At the r2SCAN meta-GGA level, BaAu₂Ga₂Sn (P3̄m1, #164) shows a volume-normalised absorption cross-section of a small spherical particle in water over 400–700 nm of 14 μm²/μm³ and a volume-normalised absorption cross-section of a small spherical particle in water over 700–1350 nm of 3.1 μm²/μm³. According to r2SCAN meta-GGA, La₂Zn₃Ga (Fmmm, #69) has a volume-normalised absorption cross-section of a small spherical particle in water over 400–700 nm of 24 μm²/μm³ and a volume-normalised absorption cross-section of a small spherical particle in water over 700–1350 nm of 6.1 μm²/μm³. At the r2SCAN meta-GGA level, NbRuGa (P63/mmc) shows a volume-normalised absorption cross-section of a small spherical particle in water over 400–700 nm of 11 μm²/μm³ and a volume-normalised absorption cross-section of a small spherical particle in water over 700–1350 nm of 3.8 μm²/μm³. According to r2SCAN meta-GGA, Ni₅CuAl₂ (I4/mmm, #139) has a volume-normalised absorption cross-section of a small spherical particle in water over 400–700 nm of 18 μm²/μm³ and a volume-normalised absorption cross-section of a small spherical particle in water over 700–1350 nm of 3.3 μm²/μm³. According to r2SCAN meta-GGA, Pt₁₂AgGa₃ (P4/mmm, #123) has a volume-normalised absorption cross-section of a small spherical particle in water over 400–700 nm of 12 μm²/μm³ and a volume-normalised absorption cross-section of a small spherical particle in water over 700–1350 nm of 4.2 μm²/μm³. According to r2SCAN meta-GGA, CaAg₄Zn (Pmma, #51) has a volume-normalised absorption cross-section of a small spherical particle in water over 400–700 nm of 29 μm²/μm³ and a volume-normalised absorption cross-section of a small spherical particle in water over 700–1350 nm of 2.2 μm²/μm³. At the r2SCAN meta-GGA level, SrCo3Si2 (P6/mmm) shows a volume-normalised absorption cross-section of a small spherical particle in water over 400–700 nm of 25 μm²/μm³ and a volume-normalised absorption cross-section of a small spherical particle in water over 700–1350 nm of 6.0 μm²/μm³. At the r2SCAN meta-GGA level, β′-TaRu shows a volume-normalised absorption cross-section of a small spherical particle in water over 400–700 nm of 8.5 μm²/μm³ and a volume-normalised absorption cross-section of a small spherical particle in water over 700–1350 nm of 6.2 μm²/μm³. According to r2SCAN meta-GGA, Zr₄BTe₄ (C2/m, #12) has a volume-normalised absorption cross-section of a small spherical particle in water over 400–700 nm of 11 μm²/μm³ and a volume-normalised absorption cross-section of a small spherical particle in water over 700–1350 nm of 5.0 μm²/μm³. At the r2SCAN meta-GGA level, Cu₂Ga₃ (C2/c, #15) shows a volume-normalised absorption cross-section of a small spherical particle in water over 400–700 nm of 9.1 μm²/μm³ and a volume-normalised absorption cross-section of a small spherical particle in water over 700–1350 nm of 2.6 μm²/μm³. According to r2SCAN meta-GGA, La₂CuIn (P4/mmm, #123) has a volume-normalised absorption cross-section of a small spherical particle in water over 400–700 nm of 19 μm²/μm³ and a volume-normalised absorption cross-section of a small spherical particle in water over 700–1350 nm of 5.2 μm²/μm³. According to r2SCAN meta-GGA, Mn₂Pd₈S (P4/mmm, #123) has a volume-normalised absorption cross-section of a small spherical particle in water over 400–700 nm of 15 μm²/μm³ and a volume-normalised absorption cross-section of a small spherical particle in water over 700–1350 nm of 4.8 μm²/μm³. At the r2SCAN meta-GGA level, Sc₅As₄P (I4/m, #87) shows a volume-normalised absorption cross-section of a small spherical particle in water over 400–700 nm of 12 μm²/μm³ and a volume-normalised absorption cross-section of a small spherical particle in water over 700–1350 nm of 3.7 μm²/μm³. At the r2SCAN meta-GGA level, In₈Sb (I4/mmm, #139) shows a volume-normalised absorption cross-section of a small spherical particle in water over 400–700 nm of 5.6 μm²/μm³ and a volume-normalised absorption cross-section of a small spherical particle in water over 700–1350 nm of 1.4 μm²/μm³. According to r2SCAN meta-GGA, Mg3RhGa4 (C2/m) has a volume-normalised absorption cross-section of a small spherical particle in water over 400–700 nm of 14 μm²/μm³ and a volume-normalised absorption cross-section of a small spherical particle in water over 700–1350 nm of 3.7 μm²/μm³. According to r2SCAN meta-GGA, Ca₃CuAl₄ (Pmmn, #59) has a volume-normalised absorption cross-section of a small spherical particle in water over 400–700 nm of 19 μm²/μm³ and a volume-normalised absorption cross-section of a small spherical particle in water over 700–1350 nm of 5.2 μm²/μm³. According to r2SCAN meta-GGA, TaRu₃P₂ (Pmc2₁, #26) has a volume-normalised absorption cross-section of a small spherical particle in water over 400–700 nm of 9.3 μm²/μm³ and a volume-normalised absorption cross-section of a small spherical particle in water over 700–1350 nm of 2.7 μm²/μm³. At the r2SCAN meta-GGA level, NiPd2 (I4/mmm) shows a volume-normalised absorption cross-section of a small spherical particle in water over 400–700 nm of 16 μm²/μm³ and a volume-normalised absorption cross-section of a small spherical particle in water over 700–1350 nm of 3.3 μm²/μm³. According to r2SCAN meta-GGA, MnPt₆Ga (P4/mmm, #123) has a volume-normalised absorption cross-section of a small spherical particle in water over 400–700 nm of 11 μm²/μm³ and a volume-normalised absorption cross-section of a small spherical particle in water over 700–1350 nm of 4.6 μm²/μm³. According to r2SCAN meta-GGA, Au₅Ge₂Sb₂ (C2/m, #12) has a volume-normalised absorption cross-section of a small spherical particle in water over 400–700 nm of 16 μm²/μm³ and a volume-normalised absorption cross-section of a small spherical particle in water over 700–1350 nm of 4.0 μm²/μm³. According to r2SCAN meta-GGA, CaPd12Sn3 (P4/mmm) has a volume-normalised absorption cross-section of a small spherical particle in water over 400–700 nm of 15 μm²/μm³ and a volume-normalised absorption cross-section of a small spherical particle in water over 700–1350 nm of 3.2 μm²/μm³. According to r2SCAN meta-GGA, Ba₂Pd₃P₃ (Immm, #71) has a volume-normalised absorption cross-section of a small spherical particle in water over 400–700 nm of 17 μm²/μm³ and a volume-normalised absorption cross-section of a small spherical particle in water over 700–1350 nm of 9.4 μm²/μm³. According to r2SCAN meta-GGA, In₅Sn₄Bi₂ (C2/m, #12) has a volume-normalised absorption cross-section of a small spherical particle in water over 400–700 nm of 5.4 μm²/μm³ and a volume-normalised absorption cross-section of a small spherical particle in water over 700–1350 nm of 1.2 μm²/μm³. According to r2SCAN meta-GGA, TaRu₂ (Cmmm, #65) has a volume-normalised absorption cross-section of a small spherical particle in water over 400–700 nm of 8.6 μm²/μm³ and a volume-normalised absorption cross-section of a small spherical particle in water over 700–1350 nm of 4.4 μm²/μm³.